Simulation summary

With PET-OMAD-S (machine-learned potential), we obtain for B5N3P2 (Cm, monoclinic) a bulk elastic modulus of 141 GPa.